| formula | space group | functional | total magnetic moment per atom [μ_B/atom] |
|---|---|---|---|
| Sc2MnFeAu8 intermetallic | I4/mmm, No. 139 | DFT-LDA | 0.57 |